Mg2Na2AsSb (P4mm, #99) / PBEsol / mean electron mass: 0.14 m_e